crystal; symmetry; case; functional; remark; result
Ca₅Pb₃; P6₃/mcm, no. 193; Ga on the Pb site (GaPb), 1 in 12; DFT (LDA); -; DOS near EF (about ±0.4 eV) 0.660 states/eV per atom
(112̄0)-oriented Ba₂SnTe₃ surface; P3̄m1, no. 164; 9.5 Å film; HISS+SOC; -; calculated min. direct gap 2.086 eV
Hf₂NiSi₂; C2/m, no. 12; -; SevenNet-0 (machine-learned potential); without LO-TO splitting; maximum zone-center phonon frequency (no LO-TO splitting) 399 cm^-1
Ta₃W₂Mo₂P₇; P3m1, no. 156; Mn on the W site (MnW) (site 1 of 2), 1 in 6; r2SCAN+rVV10; -; DOS near EF (about ±0.4 eV) 0.348 states/eV per atom
Ag₅Al₃; C2/m, no. 12; neutral missing Ag atom (VAg) (site 2 of 3), 24-atom cell; hybrid DFT (HSE06); -; DOS near EF (about ±0.4 eV) 0.220 states/eV per atom
SrBiSe₂F; P4/nmm, no. 129; isolated sheet, 1 layer; HSE06+D3; -; calculated band gap 1.03 eV
delafossite copper gallium oxide; R3̄m, no. 166; Pd on the Cu site (PdCu), 25% Pd; PBE0; -; "calculated E_gap (HOMO-LUMO) 1.543 eV; net spin magnetic moment per cell 1 μB; largest on-site spin moment 0.465 μB"
cubic double perovskite strontium aluminum niobate; -; Be on the Al site (BeAl), 1 in 4; DFT (PBEsol); -; substitutional energy 4.51 eV
InSbSe; Pm; sheet, 1 layer; r2SCAN+rVV10; -; energy of cleavage 0.25 J/m²
PuPt2; Fd-3m; neutral Pu vacancy, 24-atom cell; HISS; -; "DOS near EF (about ±0.4 eV) 0.779 states/eV per atom; spin polarization near the Fermi level 37.55 %; net spin magnetic moment per cell 38.73 μB; largest on-site spin moment 5.256 μB"
VW₂Si₆; I4/mmm, no. 139; -; r2SCAN-L; -; calculated band gap 0.00 eV
AgCdInSe3; Cm; Na substituting for Cd, 1 in 6; DFT (r2SCAN); -; "lattice parameter a 14.36 Å; lattice constant b 4.237 Å; c 6.226 Å; mean dopant-site bond length (CN = 4) 2.766 Å; change in average atomic volume 0.220 %"
ordered In₀.₈₇₅Al₀.₁₂₅As; R3m, no. 160; neutral missing As atom (VAs) (site 7 of 8), 48-atom cell, from the pure elements; r2SCAN+D3(BJ)-ATM; doubtful: it includes the strain energy of another functional's geometry; formation energy 3.01 eV
(0 0 1)-oriented ZnSb₂ surface; P4₃2₁2, no. 96; 10.5 Å film; DFT (r2SCAN); -; calculated band gap 0.98 eV
Ta₂W₃Al₆; Amm2, no. 38; -; PET-OMAD-S (machine-learned potential); -; maximum zone-centre phonon frequency ω_max of the modelled cell 437.1 cm^-1
Bi₆As₂SbS₁₁; P1, no. 1; close pair; hybrid DFT (HSE06); doubtful: the cells may differ in a second way, such as a distortion that only some of them made, so their differences needn't come from the stated change; "calculated largest Eg near the Fermi energy 0.909 eV; calculated E_gap (HOMO-LUMO) 0.909 eV"